Within MVS, Fe4PtPdNi2 (Cmmm) (at 10 GPa) is found to have a density of electronic states g(E) within roughly 0.2 eV on either side of the Fermi level of 0.564 states/eV per atom, a spin polarization P close to the Fermi level of -55.32 % and a largest single-site spin moment (m_max) of 2.978 μB. C6H6N2O2Te (P-1) was studied in r2SCAN+D3(BJ), where its mass density equals 2.277 g cm⁻³, its mean nearest-neighbor separation equals 1.184 Å, its length of lattice vector a equals 4.889 Å, its b lattice parameter equals 6.168 Å, its lattice parameter c equals 13.08 Å and its average distance from the Te site to its 2 nearest neighbors equals 2.054 Å.